Simulation summary

| Crystal | Symmetry | System | Functional | Density of states within about 0.4 eV of the Fermi level [states/eV per atom] |
|---|---|---|---|---|
| CaHg | Cmmm | at a (110) biaxial strain of +1% | PBEsol | 0.606 |